Calculated properties

Task: estimate the MACE-MPA-0 (machine-learned potential) result for AgCuGa4 [P4/mmm] (remark: without LO-TO splitting).
Answer: ω_max(Γ) 182 1/cm

Task: estimate the GGA-PBEsol result for B2NP [Pmn21] (remark: without LO-TO splitting).
Answer: ω_max(Γ) 996 1/cm

Q: What does SevenNet-0 (machine-learned potential) give for Y2IrIn [P4/mmm] (remark: doubtful: it relaxed to a cell whose proportions differ from the given one's by over 8%; without LO-TO splitting)?
A: The ω_max(Γ) is 146 1/cm.

Task: estimate the GGA-PBEsol result for LaNiCu2 [R3m] (remark: without LO-TO splitting).
Answer: ω_max(Γ) 252 1/cm